Computed values

crystal & system & method & remark & integrated IR absorption intensity per cell, polarised along the surface normal [km/mol] \\
\hline
(2×1) phase of H-covered Si(001) & band of the Ge-H stretch of GeH2 bonded to two Si (the higher in wavenumber of 2 such; one mode per cell) at the reacting site before the step H* + H* → H2(g) (with both atoms from the first of two neighbouring top atoms that aren't dimerised (SiH-H and GeH-H); each site atom also has an outer H), cell area 2.4 nm² & PBEsol & not checked against measurements & 9.3 \\